Simulation summary

compound, symmetry, case, theory, result
FePt2Ni, P4/mmm, -2.25% uniaxial strain along [001], DFT-PBEsol, electronic DOS in a window of about ±0.2 eV centered on the Fermi energy 0.877 states/eV per atom; average band velocity magnitude at EF 3.269 10⁵ m/s; DOS spin polarization near EF -55.43 %; maximum atom-resolved spin moment 3.159 Bohr magnetons; strain-induced change in total energy 4.018 meV atom⁻¹; uniaxial stress σ (positive in tension) -4.175 GPa
Y-Pd-Al compound YPd2Al, P6_3/mmc, shear strain of +3.38% between the [11-20] and [1-100] directions, OFR2, electronic DOS in a window of about ±0.2 eV centered on the Fermi energy 0.566 states/eV per atom; strain-induced change in total energy 2.354 meV atom⁻¹; shear stress component 1.263 GPa
Zr4CN2, I-4m2, -, DFT-r2SCAN, electronic DOS in a window of about ±0.2 eV centered on the Fermi energy 0.603 states/eV per atom
Pt-Cd compound PtCd3, Pmmm, -, DFT-HSE06, electronic DOS in a window of about ±0.2 eV centered on the Fermi energy 0.255 states/eV per atom; average band velocity magnitude at EF 12.54 10⁵ m/s